{"formula": "silicon (100) surface, initially bare with p(2×2) buckled dimers, with 13.5 × 10¹⁴ Cl atoms/cm² adsorbed", "case": "reaction 1/2 Cl2(g) → Cl(surface), 1.18 nm² cell", "xc": "r2SCAN+rVV10", "remark": "this method missed its lab check on metals; a rebuilt layer, which a real surface needn't reach", "cumulative average reaction energy up to this coverage, starting from zero [eV]": -2.22, "interval-averaged reaction energy (coverage from 10.2/nm² to the current coverage) [eV]": -1.75}
{"formula": "amorphous SiO2 with 4.1 Si-CH3 per nm²", "case": "reaction Hf(MeCp)2Me(OMe) → Hf(MeCp)2(OMe)* + Me* (opening one of the surface's Si-O bonds; Hf(MeCp)2Me(OMe) = methoxo(methyl)bis(methylcyclopentadienyl)hafnium), 1.45 nm² cell", "xc": "rev-vdW-DF2//r2SCAN+rVV10", "remark": "not checked against measurements; may include the release of crowding strain; one patch of a glass that a learned potential made; the slab may have a lower form", "reaction energy with the products still adsorbed and the surface annealed, referenced to the separated reactants [eV]": -0.88}